* lanthanum arsenide (LaAs2) [P2_1/c]: r2SCAN+rVV10 shifted to the HSE06 gap refractive index at 589 nm in a direction 31° from the a axis 4.11, principal index of refraction at λ = 589 nm with vibration direction 47° from c 4.44, index of refraction along b at a wavelength of 589 nm 4.70
* C13H10N2O [P2_1]: r2SCAN+rVV10 shifted to the HSE06 gap refractive index at 589 nm in a direction 28° from the a axis 1.60, principal index of refraction at λ = 589 nm with vibration direction 31° from c 2.09, index of refraction along b at a wavelength of 589 nm 2.39
* cadmium zinc oxide (Cd3ZnO4) [Pmn2_1]: r2SCAN shifted to the HSE06 gap a-axis refractive index at 589 nm 2.15, index of refraction along b at a wavelength of 589 nm 2.16, refractive index at 589 nm for light polarized along c 2.25
* CsTmP4O12·6H2O [C2/c]: r2SCAN shifted to the HSE06 gap index of refraction along b at a wavelength of 589 nm 1.54, refractive index at 589 nm in a direction 34° from the a axis 1.55, principal index of refraction at λ = 589 nm with vibration direction 35° from c 1.55
* LiMnGeO4 [Imma]: r2SCAN+U shifted to the HSE06 gap a-axis refractive index at 589 nm 2.00, index of refraction along b at a wavelength of 589 nm 2.08, refractive index at 589 nm for light polarized along c 1.91
* silver gold indium bromide (Ag2AuInBr6) [R3]: r2SCAN+rVV10 shifted to the HSE06 gap refractive index perpendicular to the c axis at 589 nm 2.36, refractive index at 589 nm for light polarized along c 2.18
* cesium potassium palladium sulfide (CsKPdS2) [Imm2]: r2SCAN+rVV10 shifted to the HSE06 gap a-axis refractive index at 589 nm 2.87, index of refraction along b at a wavelength of 589 nm 2.42, refractive index at 589 nm for light polarized along c 2.06
* Ag3HfF9 [Cc]: r2SCAN shifted to the HSE06 gap index of refraction along b at a wavelength of 589 nm 0.80, principal index of refraction at λ = 589 nm with vibration direction 3° from c 1.11, index of refraction at 589 nm approximately perpendicular to the bc-plane 1.45
* potassium terbium erbium selenide (K4Tb3ErSe8) [R-3m]: r2SCAN+rVV10 shifted to the HSE06 gap refractive index perpendicular to the c axis at 589 nm 2.49, refractive index at 589 nm for light polarized along c 2.31
* In2(HPO3)3 [P6_3/m]: r2SCAN shifted to the HSE06 gap refractive index perpendicular to the c axis at 589 nm 1.60, refractive index at 589 nm for light polarized along c 1.62
* Tl2MnTeO6 [P-31c]: r2SCAN+U+rVV10 shifted to the HSE06 gap refractive index perpendicular to the c axis at 589 nm 2.51, refractive index at 589 nm for light polarized along c 2.38
* rubidium strontium manganese bromide (RbSrMnBr5) [C2/c]: r2SCAN+U+rVV10 shifted to the HSE06 gap index of refraction at 589 nm approximately perpendicular to the bc-plane 1.71, index of refraction along b at a wavelength of 589 nm 1.72, principal index of refraction at λ = 589 nm with vibration direction 5° from c 1.73
* C8H13CuN5O7 [P-1]: r2SCAN+rVV10 shifted to the HSE06 gap index of refraction at 589 nm approximately perpendicular to the bc-plane 1.49, n(589 nm) at 3° from the b axis 1.80, principal index of refraction at λ = 589 nm with vibration direction 5° from c 1.84
* rubidium gallium sulfide (Rb3GaS3) [C2/m]: r2SCAN+rVV10 shifted to the HSE06 gap principal index of refraction at λ = 589 nm with vibration direction 33° from c 1.91, index of refraction along b at a wavelength of 589 nm 1.97, refractive index at 589 nm in a direction 47° from the a axis 1.99
* C18H14BrNO2S [P-1]: r2SCAN+rVV10 shifted to the HSE06 gap n(589 nm) at 20° from the b axis 1.64, principal index of refraction at λ = 589 nm with vibration direction 53° from c 1.94, refractive index at 589 nm in a direction 30° from the a axis 2.17
* KSe2Br4 [P1]: r2SCAN+rVV10 shifted to the HSE06 gap refractive index at 589 nm in a direction 46° from the a axis 2.39, refractive index at 589 nm in a direction 44° from the a axis 2.48, n(589 nm) at 32° from the b axis 2.65
* barium gold tin selenide (BaAu2SnSe4) [C222_1]: r2SCAN+rVV10 shifted to the HSE06 gap a-axis refractive index at 589 nm 3.70, index of refraction along b at a wavelength of 589 nm 3.28, refractive index at 589 nm for light polarized along c 3.36
* orthorhombic LaGaO3 [Pnma]: r2SCAN shifted to the HSE06 gap a-axis refractive index at 589 nm 2.09, index of refraction along b at a wavelength of 589 nm 2.09, refractive index at 589 nm for light polarized along c 2.12
* C7H5N3O6 [P-1]: r2SCAN+rVV10 shifted to the HSE06 gap n(589 nm) at 20° from the b axis 1.68, refractive index at 589 nm in a direction 23° from the a axis 1.97, principal index of refraction at λ = 589 nm with vibration direction 51° from c 2.05
* Sr2RhSbO6 [P2_1/c]: r2SCAN shifted to the HSE06 gap index of refraction along b at a wavelength of 589 nm 2.56, refractive index at 589 nm normal to the bc plane 2.57, refractive index at 589 nm for light polarized along c 2.60
* magnesium ruthenium oxide (MgRu2O6) [P-31m]: r2SCAN shifted to the HSE06 gap refractive index perpendicular to the c axis at 589 nm 3.54, refractive index at 589 nm for light polarized along c 3.31
* Y(SO4)(OH) [P2_1/c]: r2SCAN shifted to the HSE06 gap index of refraction along b at a wavelength of 589 nm 1.70, refractive index at 589 nm in a direction 56° from the a axis 1.71, principal index of refraction at λ = 589 nm with vibration direction 14° from c 1.71
* Cs2Pb2Cl5F [Amm2]: r2SCAN+rVV10 shifted to the HSE06 gap a-axis refractive index at 589 nm 2.05, index of refraction along b at a wavelength of 589 nm 1.87, refractive index at 589 nm for light polarized along c 2.02
* MnPaTeS2 [P2_1/m]: r2SCAN shifted to the HSE06 gap index of refraction along b at a wavelength of 589 nm 3.40, principal index of refraction at λ = 589 nm with vibration direction 32° from c 3.42, refractive index at 589 nm in a direction 11° from the a axis 3.82
* barium cobalt ruthenium oxide (Ba3CoRu2O9) [P-3m1]: r2SCAN+U shifted to the HSE06 gap refractive index perpendicular to the c axis at 589 nm 3.12, refractive index at 589 nm for light polarized along c 3.17
* 1T-HfSe2 [P-3m1]: r2SCAN+rVV10 shifted to the HSE06 gap refractive index perpendicular to the c axis at 589 nm 4.17, refractive index at 589 nm for light polarized along c 3.28; vs lab value: refractive index 2.84 (at 589 nm, only one index listed)
* potassium cerium selenide (K2CeSe3) [C2/m]: r2SCAN+rVV10 shifted to the HSE06 gap refractive index at 589 nm normal to the ab plane 2.61, index of refraction along b at a wavelength of 589 nm 3.27, a-axis refractive index at 589 nm 3.31
* LiSr2NH2 [Pnma]: r2SCAN shifted to the HSE06 gap a-axis refractive index at 589 nm 2.40, index of refraction along b at a wavelength of 589 nm 2.26, refractive index at 589 nm for light polarized along c 2.36
* C8H12Br2O4 [P2_1/c]: r2SCAN+rVV10 shifted to the HSE06 gap refractive index at 589 nm in a direction 34° from the a axis 1.62, principal index of refraction at λ = 589 nm with vibration direction 35° from c 1.65, index of refraction along b at a wavelength of 589 nm 1.73
* C16H24N6O22 [P-1]: r2SCAN+rVV10 shifted to the HSE06 gap refractive index at 589 nm in a direction 23° from the a axis 1.55, n(589 nm) at 14° from the b axis 1.78, principal index of refraction at λ = 589 nm with vibration direction 28° from c 1.85
* AgBiS2 [R-3m]: r2SCAN shifted to the HSE06 gap with spin–orbit coupling refractive index perpendicular to the c axis at 589 nm 4.95, refractive index at 589 nm for light polarized along c 5.29
* SrCaGaGeN [P2_1/m]: r2SCAN shifted to the HSE06 gap principal index of refraction at λ = 589 nm with vibration direction 20° from c 2.76, index of refraction along b at a wavelength of 589 nm 3.63, refractive index at 589 nm in a direction 38° from the a axis 3.61